{"formula": "pristine molybdenum (110) substrate", "case": "Cl atom (bonded to Al, and to Mo of the surface) of intact adsorbed AlMe2Cl, coverage 0.89 per nm²", "xc": "r2SCAN ΔSCF on r2SCAN+rVV10 geometries", "remark": "its lab check passed, but had no case like this; at best metastable, as a reacted form is lower", "Cl 2p3/2 binding energy (referenced to the Fermi level, calibrated to one measured line) [eV]": 199.02}
{"formula": "a-InGaZnO4 (cooling rate 270 K/ps)", "case": "O atom (bonded to 1 In, 1 Ga and 1 Zn at 1.82 to 2.10 Å), defect-free, quenched sample 2", "xc": "r2SCAN with semicore states", "remark": "such values missed their lab check; a learned potential made the glass", "nuclear quadrupole coupling constant C_Q of ¹⁷O [MHz]": 5.74}
{"formula": "clean (0001) surface of ruthenium", "case": "reaction Ru(tmm)(CO)3 → C7H5O3Ru* + H* (by C-H scission; Ru(tmm)(CO)3 = tricarbonyl(trimethylenemethane)ruthenium) at a full inhibitor layer of trimethoxy(propyl)silane (bound by Si(nPr)(OMe)3 → SiC6H15O3* + ½ H2; 1.9 per nm²), 1.57 nm² cell, gas at 10 Pa", "xc": "transition-state theory on rev-vdW-DF2//r2SCAN+rVV10", "remark": "not checked against measurements; an unconfirmed saddle; the inhibitors move aside, over an unknown barrier; with estimated vibrations", "E_a(from adsorbed state, 250 °C) in the Arrhenius rate law [eV]": 0.70, "log10 of the surface reaction rate constant relative to the adsorbed state, k in s⁻¹, T = 250 °C": 5.7, "log10 k_r (reverse reaction, k_r in s⁻¹) at 250 °C": 7.2, "log10 of the probability of reaction per gas-surface collision at 250 °C": -8.9}
{"formula": "α-cristobalite SiO2(101) with 4.9 single silanols per nm²", "case": "O atom (in C3H11HfO6Ti; bonded to H and Hf; one of 2 alike) of the adsorbed product of the step Hf-O-H* + Ti(OMe)4 → Hf-O-Ti(OMe)3* + MeOH (earlier: HfCl4 binds at O-H and loses Cl as HCl, then H2O replaces the grafted group's Cl with OH, releasing HCl (three times)), coverage 0.61 per nm²", "xc": "HSE06 ΔSCF on r2SCAN+rVV10 geometries", "remark": "not checked against measurements; the product may have lower forms", "O 1s CLS relative to O coordinated to 2 H in an isolated H2O molecule [eV]": -2.49}
{"formula": "elemental silicon", "case": "H–Fe defect pair (H_{i}–Fe_{i}), charge 0, spin 3/2, about Cs symmetry, nucleus: Si with 4 Si at 2.36 to 2.39 Å, 2.94 Å from the atom with the most spin", "xc": "r2SCAN on HSE06 geometries", "Voronoi atomic spin population ρ [electrons]": -0.007}
{"formula": "amorphous-phase Al2O3, θ(F) = 7.2 nm⁻²", "case": "ligand transfer F* + TiCl4 → Cl* + TiFCl3, which hands Cl to a top Al atom (originally bonded to 2 O and 2 F), 1.11 nm² cell", "xc": "HSE06-D3(BJ)//r2SCAN+rVV10", "remark": "not checked against measurements; one patch of a glass that a learned potential made; the surface is metastable, as it has a lower form", "adsorption energy of the unreacted molecule (negative = exothermic) [eV]": -0.90, "ΔE_rxn (separated reactants → separated products) [eV]": -0.02, "E(adsorbed products) − E(separated reactants) [eV]": -1.03, "desorption energy (E_des) of the gas-phase product [eV]": 1.01}
{"formula": "C-type scandium sesquioxide", "case": "La atom occupying a Sc lattice site, on the 8a site with 6 O neighbours at a mean 2.12 Å", "xc": "DD-RSH-CAM", "remark": "less sure for a partly filled d or f shell; the carriers may be the host's own; a charge may not be stable; the host's gap may be too wide", "(2+/+) level relative to the valence band maximum [eV]": 0.67, "(2+/+) level's depth below the conduction band minimum [eV]": 6.61}
{"formula": "amorphous HfO2 after F-for-OH substitution at 1.7 nm⁻², from an initial OH coverage of 6.7 nm⁻²", "case": "reaction OH(surface) + 1/2 F2(g) → F(surface) + 1/2 O2(g) + 1/2 H2(g), 1.20 nm² cell", "xc": "rev-vdW-DF2//r2SCAN+rVV10", "remark": "not checked against measurements; one patch of a glass that a learned potential made", "coverage-averaged reaction energy, 0 → this coverage [eV]": -0.88}
{"formula": "elementary step *MoF → *Mo + *F on the Si-terminated (110) surface of Mo3Si", "xc": "rev-vdW-DF2", "remark": "the saddle has no imaginary mode on a rigid slab; an earlier saddle may be higher", "Mo-F bond length in the transition state (breaking bond) [angstrom]": 4.24, "q_Bader(ads) at the TS [e]": -0.76, "zero-point energy correction to the forward activation energy [eV]": 0.00}
{"formula": "Cu2O(100) with 5.6 bridging OH/nm² (model of native copper oxide)", "case": "MoCl5 adsorbed on a full inhibitor layer of ethanol (bound by EtOH + OH* → C2H5O* + H2O; 5.6 per nm²), less one molecule per cell,, 1.43 nm² cell", "xc": "optB88-vdW//r2SCAN+rVV10", "remark": "not checked against measurements", "adsorption energy of the intact molecule, negative when bound [eV]": -1.41}
{"formula": "Pt3 cluster adsorbed on graphene", "case": "lowest form found, unreacted with the surface", "xc": "rev-vdW-DF2", "remark": "the same calculation in r2SCAN+rVV10 missed its lab check", "energy per atom to break the cluster up completely into isolated adatoms on the surface [eV]": 1.26, "reaction energy for cluster(N) → cluster(N−1) + isolated adatom, all adsorbed [eV]": 2.47, "per-atom energy with the bulk metal as zero [eV]": 2.77}
{"formula": "sublimation Ga2(C6H14NO)2(Me)4(s) → Ga2(C6H14NO)2(Me)4(g) (C6H14NO has SMILES CNCC(C)(C)C[O-])", "case": "molecular crystal, space group P21/c, 2 formula units per primitive cell, hypothetical packing copied from the Al analogue", "xc": "r2SCAN+rVV10//rev-vdW-DF2", "remark": "the same calculation in rev-vdW-DF2 missed its lab check on differences between like compounds", "static-lattice sublimation energy [kJ mol⁻¹]": 143.1, "enthalpy of sublimation at 298 K, estimated as the static sublimation energy minus 2RT [kJ mol⁻¹]": 138.2}
{"formula": "tetragonal copper dialuminide", "sg": "I4/mcm, No. 140", "case": "randomly located copper vacancy defects (V_Cu), 11.9 per 100 lattice sites, or 36% of the Cu sites", "xc": "r2SCAN on PBEsol geometries", "remark": "a cell changed shape, which a film might not allow", "electronic density of states at the Fermi energy, N(E_F) [states/(eV atom)]": 0.38}
{"formula": "[Sn(C2H8N2)(H2O)2]2+ (solvent: water)", "case": "distorted seesaw, singlet, ligand bound by 2 amine N; ligand, in any protonation state: ethylenediamine", "xc": "B3LYP-D4/C-PCM with no outer waters", "r(O–H) for the most positive H [angstrom]": 0.972, "E_ZPE [kJ mol⁻¹]": 429.1, "CN(Sn)": 4}
{"formula": "cubic scandium trialuminide", "sg": "Pm-3m, No. 221", "case": "B bound to the Al vacancy", "xc": "DFT (r2SCAN)", "remark": "not checked against measurements", "log10 of the vacancy concentration per host atom required to trap 50% of the B at 100 °C": -12.4, "log10 of the vacancy concentration per host atom required to trap 50% of the B at 400 °C": -7.6, "log10 of the vacancy concentration per host atom required to trap 50% of the B at 800 °C": -5.3}
{"formula": "the reaction AlH(N(CH3)3)* → Al(N(CH3)3)* + H* on Cu(111)", "xc": "rev-vdW-DF2", "Al-H bond length in the transition state (breaking bond) [angstrom]": 1.89, "ν_imag of the transition state (magnitude, slab frozen) [cm-1]": 179, "q_Bader(ads) at the TS [e]": 1.04, "zero-point energy correction to the forward activation energy [eV]": -0.05}